First-principles data

Crystal  System  Method  Remark  Quadrupole coupling C_Q of ⁷¹Ga [MHz]
a-InGaZnO4 at a low density of 4.75 g/cm³  Ga atom (bonded to 4 O; 3.50 Å from the defect) at interstitial H (charge -1; as H on metal; nearest metals Zn at 1.7 Å, In at 1.9 Å, In at 3.4 Å, Zn at 3.5 Å and Ga at 3.5 Å)  HSE06 on r2SCAN geometries  such values missed their lab check; a learned potential made the glass; usually not the lowest form at this charge; includes a lasting rearrangement of the glass  -15.1
amorphous-phase Ga2O3  Ga atom (bonded to 4 O at 1.82 to 2.00 Å), pristine, quenched model 4  r2SCAN with semicore states  such values missed their lab check; a learned potential made the glass  27.7